DFT results

## CuUC2 in P4/nmm
PBEsol+SOC results
density of states N(E) averaged over approximately EF ± 0.2 eV: 1.075 states/eV per atom
largest local spin magnetic moment μ_spin: 0.634 μ_B
maximum absolute m_orb over all atomic sites: 0.748 μ_B